Computed values

Task: estimate the ωB97X-D3(BJ) result for the pre-reaction complex of the gas-phase insertion MoCl4 + SiHCl → Mo(SiHCl2)Cl3 (triplet).
Answer: length of the Mo–Cl bond that is cleaved in the reaction 2.33 Å, MBO of the Mo–Cl bond that breaks in the reaction 0.75, Mo-Si bond distance (bond that forms during the reaction) 3.06 Å, Mayer bond order for the molybdenum–silicon bond established in the course of the reaction 0.25, Si-Cl bond distance (bond that forms during the reaction) 2.38 Å and Mayer bond order for the silicon–chlorine bond established in the course of the reaction 0.57